First-principles data

## gas-phase dissociative ionization e⁻ + AlHMeCl → AlHCl + CH3⁺ + 2 e⁻
CCSD(T)//ωB97X-D3(BJ) results
remark: not checked against measurements
thermodynamic threshold (T = 0 K): 13.34 eV

## the gas-phase ion-pair formation e⁻ + RhO3 → RhO2⁺ + O⁻ + e⁻
ωB97M-V//ωB97X-D3(BJ) results
remark: not checked against measurements; spin-contaminated
thermodynamic threshold (T = 0 K): 11.34 eV

## gas-phase dissociative ionization e⁻ + Zr(NH2)2(NMe2) → Zr(NH2)(NMe2)⁺ + NH2 + 2 e⁻
CCSD(T)//ωB97X-D3(BJ) results
remark: not checked against measurements
thermodynamic threshold (T = 0 K): 10.21 eV

## F-loss channel forming CF$_3$CO⁻ in DEA to gaseous CF$_3$COF, parent molecule: trifluoroacetyl fluoride
B2GP-PLYP-D3(BJ)//ωB97X-D3(BJ) results
remark: not checked against measurements
thermodynamic threshold (T = 0 K): 3.52 eV

## the gas-phase dissociative electron attachment e⁻ + MoMeCl5 → MoCl5⁻ + CH3
ωB97M-V//ωB97X-D3(BJ) results
remark: not checked against measurements; far from the other functionals
thermodynamic threshold (T = 0 K): -4.07 eV

## the gas-phase dissociative ionization e⁻ + YH(vinyl)2 → YH(vinyl) + C2H3⁺ + 2 e⁻
B2GP-PLYP-D3(BJ)//ωB97X-D3(BJ) results
remark: not checked against measurements
thermodynamic threshold (T = 0 K): 12.13 eV

## the gas-phase ion-pair formation e⁻ + HOF → OF⁻ + H⁺ + e⁻
PBE0-D3(BJ)//ωB97X-D3(BJ) results
remark: not checked against measurements
thermodynamic threshold (T = 0 K): 15.62 eV

## reaction RuH$_2$(CO)$_3$(g) + e⁻ → RuH$_2$(CO)$_2$⁻(g) + CO⁺(g) + e⁻
r2SCAN-D4//ωB97X-D3(BJ) results
remark: not checked against measurements
thermodynamic threshold (T = 0 K): 14.03 eV

## dissociative ionization of gaseous CoF$_2$(NH$_2$) into CoF(NH$_2$) + F⁺ + 2 e⁻ by electron impact
ωB97M-V//ωB97X-D3(BJ) results
remark: not checked against measurements
thermodynamic threshold (T = 0 K): 20.75 eV

## gas-phase dissociative ionization e⁻ + GaMe(O2CH) → Ga(O2CH)⁺ + CH3 + 2 e⁻
B2GP-PLYP-D3(BJ)//ωB97X-D3(BJ) results
remark: not checked against measurements
thermodynamic threshold (T = 0 K): 10.30 eV

## the gas-phase dissociative electron attachment e⁻ + InCl(NEt2) → In(NEt2) + Cl⁻
B2GP-PLYP-D3(BJ)//ωB97X-D3(BJ) results
remark: not checked against measurements
thermodynamic threshold (T = 0 K): -1.15 eV

## gas-phase dissociative ionization e⁻ + ZnMe(OCH2CF3) → ZnMe⁺ + OCH2CF3 + 2 e⁻
r2SCAN-D4//ωB97X-D3(BJ) results
remark: not checked against measurements
thermodynamic threshold (T = 0 K): 11.26 eV

## gas-phase ion-pair formation e⁻ + ZrMeF2 → ZrMeF⁺ + F⁻ + e⁻
CCSD(T)//ωB97X-D3(BJ) results
remark: not checked against measurements
thermodynamic threshold (T = 0 K): 10.33 eV

## gas-phase EI fragmentation IrO$_2$H + e⁻ → [Ir(O)H]⁺ + O + 2e⁻
B2GP-PLYP-D3(BJ)//ωB97X-D3(BJ) results
remark: not checked against measurements
thermodynamic threshold (T = 0 K): 15.73 eV

## gas-phase dissociative ionization e⁻ + GaH(OEt) → GaH⁺ + OEt + 2 e⁻
PBE0-D3(BJ)//ωB97X-D3(BJ) results
remark: not checked against measurements; a structure keeps a stray imaginary mode
thermodynamic threshold (T = 0 K): 10.60 eV

## polar dissociation of an isolated P$_2$H$_4$ molecule to PH$_2$PH⁺ and H⁻ by electron impact, parent molecule: diphosphane
B2GP-PLYP-D3(BJ)//ωB97X-D3(BJ) results
remark: not checked against measurements
thermodynamic threshold (T = 0 K): 10.61 eV

## the gas-phase dissociative ionization e⁻ + iPrOH → (CH3)2COH + H⁺ + 2 e⁻, parent molecule: isopropanol
ωB97M-V//ωB97X-D3(BJ) results
thermodynamic threshold (T = 0 K): 17.39 eV

## polar dissociation of an isolated AsOBr$_2$ molecule to AsOBr⁺ and Br⁻ by electron impact
ωB97M-V//ωB97X-D3(BJ) results
remark: not checked against measurements
thermodynamic threshold (T = 0 K): 7.90 eV

## the gas-phase dissociative ionization e⁻ + AsCl2(NCO) → AsCl2⁺ + NCO + 2 e⁻
CCSD(T)//ωB97X-D3(BJ) results
remark: not checked against measurements
thermodynamic threshold (T = 0 K): 11.90 eV

## Br-loss channel forming MnO⁻ in DEA to gaseous MnOBr
B2GP-PLYP-D3(BJ)//ωB97X-D3(BJ) results
remark: not checked against measurements; spin-contaminated
thermodynamic threshold (T = 0 K): 1.83 eV

## electron-attachment-induced cleavage of vapor-phase NbF$_3$Cl$_2$ into neutral NbF$_3$Cl and the atomic chlorine anion
PBE0-D3(BJ)//ωB97X-D3(BJ) results
remark: not checked against measurements
thermodynamic threshold (T = 0 K): -0.10 eV

## gas-phase dissociative ionization e⁻ + GaHMeCl → GaMeCl + H⁺ + 2 e⁻
CCSD(T)//ωB97X-D3(BJ) results
remark: not checked against measurements
thermodynamic threshold (T = 0 K): 16.96 eV

## gas-phase dissociative electron attachment e⁻ + SiCl2(OMe) → SiCl2⁻ + OCH3
CCSD(T)//ωB97X-D3(BJ) results
remark: not checked against measurements
thermodynamic threshold (T = 0 K): 1.90 eV

## gas-phase dissociative electron attachment e⁻ + TiCp(OH)3 → TiCp(OH)2⁻ + OH
r2SCAN-D4//ωB97X-D3(BJ) results
remark: not checked against measurements; a ground state's spin is unsure
thermodynamic threshold (T = 0 K): 4.18 eV

## gas-phase dissociative attachment (e + Re(OH)$_3$ → OH + Re(OH)$_2$⁻)
ωB97M-V//ωB97X-D3(BJ) results
remark: not checked against measurements
thermodynamic threshold (T = 0 K): 3.09 eV

## gas-phase ion-pair formation e⁻ + Ir(acac)(C4H6) → Ir(acac)⁻ + 1,3-C4H6⁺ + e⁻, acac: acetylacetonato, ligand: butadiene
PBE0-D3(BJ)//ωB97X-D3(BJ) results
remark: not checked against measurements; a ground state's spin is unsure
thermodynamic threshold (T = 0 K): 12.26 eV

## I-loss channel forming SiFClI⁻ in DEA to gaseous SiFClI$_2$
r2SCAN-D4//ωB97X-D3(BJ) results
remark: not checked against measurements
thermodynamic threshold (T = 0 K): 0.20 eV

## gas-phase dissociative electron attachment e⁻ + MoCl5(SMe2) → MoCl5⁻ + Me2S
ωB97M-V//ωB97X-D3(BJ) results
remark: not checked against measurements; far from the other functionals
thermodynamic threshold (T = 0 K): -3.56 eV

## gas-phase dissociative ionization e⁻ + MnMe(CO) → Mn(CO)⁺ + CH3 + 2 e⁻
r2SCAN-D4//ωB97X-D3(BJ) results
remark: not checked against measurements; a structure keeps a stray imaginary mode
thermodynamic threshold (T = 0 K): 9.23 eV

## dissociative ionization of gaseous GeCl$_2$Br into GeCl$_2$ + Br⁺ + 2 e⁻ by electron impact
PBE0-D3(BJ)//ωB97X-D3(BJ) results
remark: not checked against measurements
thermodynamic threshold (T = 0 K): 13.26 eV

## the gas-phase ion-pair formation e⁻ + CCl2 → CCl⁺ + Cl⁻ + e⁻
r2SCAN-D4//ωB97X-D3(BJ) results
remark: not checked against measurements
thermodynamic threshold (T = 0 K): 8.88 eV

## gas-phase dissociative ionization e⁻ + SnMe3(CH2Ph) → SnMe2(CH2Ph) + CH3⁺ + 2 e⁻
B2GP-PLYP-D3(BJ)//ωB97X-D3(BJ) results
remark: not checked against measurements
thermodynamic threshold (T = 0 K): 12.65 eV